intermetallic RhAl3 in P6_3/mmc by r2SCAN => volume 15 Å³/atom
La(SeO3)Cl in Pnma by r2SCAN => energy of formation -2.2 eV/atom
intermetallic AgAl2 in P4/nmm by r2SCAN => mean Bader basin volume (Ag) 18.7 Å³, mean Bader basin volume (Al) 15.1 Å³
alpha-LiUO6P by r2SCAN => electrons per atom (filled shells, U 6d) 1.7, band centre from the valence band top (filled shells, U 6d) -3.41 eV, electrons per atom (filled shells, U 5f) 2.6, band centre from the valence band top (filled shells, U 5f) -1.69 eV, electrons per atom (filled shells, P 3p) 1.0, band centre from the valence band top (filled shells, P 3p) -4.93 eV
intermetallic Pt3AgZn4 in Pmmm by r2SCAN => states at the Fermi level per eV per atom of its element (Pt 5d) 0.20, states at the Fermi level per eV per atom of its element (Ag 4d) 0.030, states at the Fermi level per eV per atom of its element (Zn 3d) 0.008
cesium calcium plutonium oxide Cs3Ca2PuO6 in C2/m by r2SCAN+U => net moment 0.0 μB/atom
Ca3PbTe4 in Pmmm by r2SCAN+rVV10 shifted to the HSE06 gap => refractive index at 589 nm (along a) 3.11, refractive index at 589 nm (along b) 4.42, refractive index at 589 nm (along c) 3.09
ordered ZnSe0.25S0.75 in R3m by r2SCAN shifted to the HSE06 gap => calculated onset above band gap 0.12 eV, onset of direct absorption at 10 per μm 4.32 eV, direct absorption at 589 nm 0.00 per μm, efficiency of an ideal solar cell 0.5 μm thick by direct absorption 6.2 %
titanium vanadium sulfide TiVS3 in P2_1/m by r2SCAN => field gradient Vzz (Ti) -2.77 ×10²¹ V/m², field gradient's asymmetry (Ti) 0.12, quadrupole coupling size (Ti) 16.6 MHz, highest NQR line (Ti) 3.54 MHz, field gradient Vzz (V) 2.61 ×10²¹ V/m², field gradient's asymmetry (V) 0.79
calcium magnesium palladium antimonide Ca2MgPd3Sb4 in P-4m2 by r2SCAN => states at the Fermi level per eV per atom of its element (Ca 3d) 0.19, states at the Fermi level per eV per atom of its element (Pd 4d) 0.35, states at the Fermi level per eV per atom of its element (Sb 5s) 0.058, states at the Fermi level per eV per atom of its element (Sb 5p) 0.47
cobalt iron chloride CoFeCl4 in P-42c by r2SCAN+U+rVV10 => volume 25 Å³/atom
strontium cerium platinum oxide Sr2CePtO6 in P2_1/c by r2SCAN => electron density of states mass 46 m_e, effective density of conduction states at 300 K 7.7e+21 per cm³, distance to the next conduction band 0.00 eV, hole mass 2.6 m_e, hole density of states mass 5.7 m_e, effective density of valence states at 300 K 3.4e+20 per cm³